Computed values

Calculations on BiAl2S4 [P4/nnc] with r2SCAN yield a pressure coefficient dω/dp of the highest optical phonon of 7.2 cm-1/GPa, a γ_i of the highest-frequency mode of 0.32, a minimum mode Grüneisen parameter γ_min (ω ≥ 50 cm-1) of -0.2 and a volumetric elastic modulus of 24 GPa.
Calculations on Rh4Zr3 [R-3] with r2SCAN yield a pressure coefficient dω/dp of the highest optical phonon of 2.7 cm-1/GPa, a γ_i of the highest-frequency mode of 2.15, a minimum mode Grüneisen parameter γ_min (ω ≥ 50 cm-1) of 0.7 and a volumetric elastic modulus of 180 GPa.